First-principles data

formula	theory	remark	transition-state N–H bond length for the bond being broken [Å]	TS imaginary mode frequency with a frozen slab (absolute value) [1/cm]	net atomic Bader charges summed over the adsorbate in the transition state [e]	zero-point energy contribution to the forward activation barrier [eV]
the reaction MoO(NH3)(OH)* → MoO(NH2)(OH)* + H* on Mo/N-terminated β-Mo2N(001)	rev-vdW-DF2	the barrier may be too low, as DFT didn't follow the whole path	1.50	1200	-0.66	-0.18